DFT results

r2SCAN with semicore states run on a-InGaZnO (In:Ga:Zn = 3:2:1), O atom (bonded to 2 In and 1 Ga at 1.88 to 2.20 Å), defect-free, quenched sample 5 (remark: such values missed their lab check; a learned potential made the glass) finished: NQCC C_Q for ¹⁷O = 4.66 MHz
DFT-r2SCAN run on amorphous InGaZnO4 with a low mass density of 5.24 g cm⁻³, O atom (bonded to 2 Ga and 1 Zn; to 1 In, 2 Ga and 1 Zn without the defect; 2.86 Å from the defect) at an O vacancy (charge +2; the missing O was bonded to 1 In, 1 Ga and 1 Zn; nearest metals Ga at 2.4 Å, In at 2.5 Å, Zn at 2.6 Å, Ga at 2.8 Å and Zn at 3.3 Å) (remark: such values missed their lab check; a learned potential made the glass) finished: NQCC C_Q for ¹⁷O = -3.33 MHz, EFG asymmetry parameter η = 0.79
HSE06 on r2SCAN geometries run on In-Ga-O in the amorphous phase (In:Ga at. ratio 1:1), O atom (bonded to 1 In and 2 Ga; 3.10 Å from the defect) at an O vacancy (charge +2; the missing O was bonded to 1 In and 2 Ga; nearest metals Ga at 1.9 Å, Ga at 2.1 Å, In at 2.4 Å, In at 3.4 Å and In at 3.6 Å) (remark: such values missed their lab check; a learned potential made the glass) finished: NQCC C_Q for ¹⁷O = 5.04 MHz
r2SCAN with semicore states run on amorphous In-Ga oxide (In:Ga = 3:1), O atom (bonded to 4 In at 2.10 to 2.44 Å), defect-free, quenched sample 7 (remark: such values missed their lab check; a learned potential made the glass) finished: NQCC C_Q for ¹⁷O = 2.85 MHz